* RuOF on O/Ru(0001) at an O precoverage of 3.9 atoms/nm², simulation cell of 1.02 nm² in the surface plane: rev-vdW-DF2 net QTAIM charge on the adsorbate -0.70 e, Δφ on adsorption 0.45 eV, ω_max of the adsorbate (harmonic) 612 cm^-1